compound & symmetry & case & method & remark & harmonic mean of the directional hole effective masses [m_0] \\
\hline
CuMn2InS4 & I-42m & on the lattice of CuMn2InSe4 & r2SCAN & doubtful & 2.407 \\
orthorhombic KAuS$_2$ & Cmcm, No. 63 & - & r2SCAN & - & 1.232 \\